Computed values

CaZnAs in C2/m | r²SCAN | number of 3d electrons per zinc atom in filled states: 10 | centroid of the occupied Zn 3d PDOS (E_VBM = 0): -7.66 eV | number of 4s electrons per arsenic atom in filled states: 1.8 | centroid of the occupied As 4s PDOS (E_VBM = 0): -11.10 eV | number of 4p electrons per arsenic atom in filled states: 4.9 | centroid of the occupied As 4p PDOS (E_VBM = 0): -2.80 eV
Sm3(BO3)S3 in P-1 | r²SCAN | number of 5d electrons per samarium atom in filled states: 1.6 | centroid of the occupied Sm 5d PDOS (E_VBM = 0): -3.50 eV | number of 2p electrons per boron atom in filled states: 1.0 | centroid of the occupied B 2p PDOS (E_VBM = 0): -6.13 eV | number of 2p electrons per oxygen atom in filled states: 4.9 | centroid of the occupied O 2p PDOS (E_VBM = 0): -4.43 eV
Y2RhCuAl4 in Amm2 | r²SCAN | number of 3p electrons per aluminum atom in filled states: 2.3 | occupied Al 3p band center relative to the Fermi level: -2.85 eV
Hf2Ni2Cu in Immm | r²SCAN | number of 5d electrons per hafnium atom in filled states: 3.2 | occupied Hf 5d band center relative to the Fermi level: -2.51 eV | number of 3d electrons per nickel atom in filled states: 8.8 | occupied Ni 3d band center relative to the Fermi level: -2.51 eV | number of 3d electrons per copper atom in filled states: 9.7 | occupied Cu 3d band center relative to the Fermi level: -3.38 eV